Formula  Space group  Theory  Clamped-ion permittivity ε<sub>∞</sub> computed with the r2SCAN functional
NaBi<sub>3</sub>S<sub>5</sub>  P-1, triclinic  r2SCAN meta-GGA  9.88